First-principles data

* TiCr5Al2 (space group P-4m2), on the lattice of TiCr5Ga2: r2SCAN near-Fermi-level density of states (DOS, window half-width ≈ 0.2 eV) 0.709 states/eV per atom
* tetragonal Cu-Rh-Al compound Cu₂RhAl₃ (space group P4/mmm): r2SCAN near-Fermi-level density of states (DOS, window half-width ≈ 0.2 eV) 0.338 states/eV per atom
* monoclinic ordered HfS₀.₅Te₁.₅ (space group C2/m): rev-vdW-DF2 cell volume per atom 29.4 Å³/atom
* trigonal CdHgZnS₃ (cadmium mercury zinc sulfide) (space group P3m1): HSE06 theoretical band-gap energy 1.28 eV
* α-Li₃Sb, +3.6% biaxial strain in the (0001) plane: GW (G0W0@PBEsol) theoretical band-gap energy 1.24 eV [experiment: Li3Sb (hexagonal, P63/mmc): band gap 1.0 eV (n-type)]
* orthorhombic Ba-Bi compound BaBi₂ (space group Cmcm): MACE-MPA-0 (machine-learned potential) cell volume per atom 38.2 Å³/atom
* rhombohedral Zr₄SiN₅ (space group R3̄m), at 6 GPa: optPBE-vdW cell volume per atom 11.2 Å³/atom
* cubic CSe₂ (space group Pa3̄), at 1.5 GPa: r²SCAN+rVV10 average electron effective mass 1.48 m_0